Simulation summary

Formula	Space group	Case	Functional	Result
CdI2-type TiTe₂	-	+1.5% uniaxial strain along [1-100], other dimensions held	r2SCAN+D3(BJ)	lowest optical phonon at the zone centre (negative if imaginary) 102.9 cm⁻¹
AuAsO₄	I-4, No. 82	-	DFT-PBEsol	mean electron mass 1.81 m_e